formula & symmetry & theory & result \\
\hline
Ag$_5$S$_6$Te & C2/m, no. 12 & r2SCAN meta-GGA & principal EFG component V$_{zz}$ at the Te site 2.11 ×10²¹ V/m²; EFG asymmetry parameter η at the Te site 0.21 \\
B$_8$Nb$_7$Ru$_6$ & P6/m, no. 175 & r2SCAN meta-GGA & principal EFG component V$_{zz}$ at the Ru site 7.39 ×10²¹ V/m²; EFG asymmetry parameter η at the Ru site 0.92; absolute value of the nuclear quadrupole coupling constant of ruthenium 82.2 MHz; highest NQR transition frequency for Ru 22.0 MHz \\
NbO$_4$PbRb & P2$_1$/m, no. 11 & r2SCAN meta-GGA & principal EFG component V$_{zz}$ at the Nb site 3.02 ×10²¹ V/m²; EFG asymmetry parameter η at the Nb site 0.82; absolute value of the nuclear quadrupole coupling constant of niobium 23.3 MHz; highest NQR transition frequency for Nb 3.67 MHz \\
CNi$_2$SiY$_2$ & Immm, no. 71 & r2SCAN meta-GGA & principal EFG component V$_{zz}$ at the Si site -3.67 ×10²¹ V/m²; EFG asymmetry parameter η at the Si site 0.04; principal EFG component V$_{zz}$ at the C site -1.30 ×10²¹ V/m²; EFG asymmetry parameter η at the C site 0.95 \\
CaRh2P2 & I4/mmm & r2SCAN meta-GGA & principal EFG component V$_{zz}$ at the Ca site -0.77 ×10²¹ V/m²; EFG asymmetry parameter η at the Ca site 0.00; absolute value of the nuclear quadrupole coupling constant of calcium 0.760 MHz; highest NQR transition frequency for Ca 0.163 MHz; principal EFG component V$_{zz}$ at the Rh site -0.57 ×10²¹ V/m²; EFG asymmetry parameter η at the Rh site 0.00 \\
GaGe$_4$Sr$_2$Zn$_3$ & P-4m2, no. 115 & r2SCAN meta-GGA & principal EFG component V$_{zz}$ at the Sr site 1.56 ×10²¹ V/m²; EFG asymmetry parameter η at the Sr site 0.43; absolute value of the nuclear quadrupole coupling constant of strontium 11.5 MHz; highest NQR transition frequency for Sr 1.88 MHz; principal EFG component V$_{zz}$ at the Ga site -4.38 ×10²¹ V/m²; EFG asymmetry parameter η at the Ga site 0.00 \\
rhodium diselenide (RhSe$_2$) & Pnnm, no. 58 & r2SCAN meta-GGA & principal EFG component V$_{zz}$ at the Rh site 4.58 ×10²¹ V/m²; EFG asymmetry parameter η at the Rh site 0.62; principal EFG component V$_{zz}$ at the Se site 19.6 ×10²¹ V/m²; EFG asymmetry parameter η at the Se site 0.41 \\
Ba2LaAl2P4 & C2/m & r2SCAN+rVV10 & principal EFG component V$_{zz}$ at the Ba site -2.04 ×10²¹ V/m²; EFG asymmetry parameter η at the Ba site 0.72; absolute value of the nuclear quadrupole coupling constant of barium 11.7 MHz; highest NQR transition frequency for Ba 6.31 MHz; principal EFG component V$_{zz}$ at the La site 15.1 ×10²¹ V/m²; EFG asymmetry parameter η at the La site 0.07 \\
At$_4$Na$_3$Tl & Cmmm, no. 65 & r2SCAN+rVV10 & principal EFG component V$_{zz}$ at the Tl site 1.15 ×10²¹ V/m²; EFG asymmetry parameter η at the Tl site 0.78 \\
AgBa$_2$Te & Cmcm, no. 63 & r2SCAN+rVV10 & principal EFG component V$_{zz}$ at the Ag site 5.42 ×10²¹ V/m²; EFG asymmetry parameter η at the Ag site 0.78; principal EFG component V$_{zz}$ at the Te site 0.66 ×10²¹ V/m²; EFG asymmetry parameter η at the Te site 0.41 \\
AsFeO & P2$_1$/c, no. 14 & r2SCAN meta-GGA & principal EFG component V$_{zz}$ at the Fe site -9.48 ×10²¹ V/m²; EFG asymmetry parameter η at the Fe site 0.60; principal EFG component V$_{zz}$ at the As site 29.8 ×10²¹ V/m²; EFG asymmetry parameter η at the As site 0.59; absolute value of the nuclear quadrupole coupling constant of arsenic 224 MHz; highest NQR transition frequency for As 118 MHz \\
C$_{10}$H$_5$FO$_3$ & P-1, no. 2 & r2SCAN+rVV10 & principal EFG component V$_{zz}$ at the F site 27.1 ×10²¹ V/m²; EFG asymmetry parameter η at the F site 0.20 \\